Compound & Case & Theory & Remark & Result \\
\hline
O-site N near the a-Al₂O₃/a-InGaZnO₄ interface & 1.8 Å deep in the a-InGaZnO₄ layer measured from interface 2, bonded to 2 In and 2 Zn & HISS & one site in one model; a metastable level in HSE06; the glass itself may hold the carrier; includes a wider rearrangement of the stack; not converged with the cell's size; an unsure charge correction; the same calculation in HSE06 missed its lab check & thermodynamic transition level ε(+4/+3) relative to the valence band maximum of amorphous InGaZnO₄ 3.32 eV \\
an O vacancy with added SH near the interface of amorphous SiO2 on amorphous InGaZnO4 & 1.3 Å into the amorphous InGaZnO4 from interface 1 & HISS & one site in one model; a metastable level in HSE06; the passivant doesn't stay bonded at the defect; includes a wider rearrangement of the stack; an unsure charge correction; the same calculation in HSE06 missed its lab check & thermodynamic transition level ε(+4/+3) relative to the valence band maximum of amorphous InGaZnO₄ 1.30 eV \\
C_O + H near the interface of amorphous HfO₂ on amorphous InGaZnO₄ & within non-crystalline InGaZnO₄, 6.7 Å from interface no. 1 & HISS & one site in one model; a metastable level in HSE06; the same calculation in HSE06 missed its lab check & thermodynamic transition level ε(0/-1) relative to the valence band maximum of amorphous InGaZnO₄ 2.50 eV \\